Calculated properties

trigonal Cr2S3(10-13) surface by DFT (r2SCAN) (remark: may be polar) → surface energy σ 1.02 J m⁻²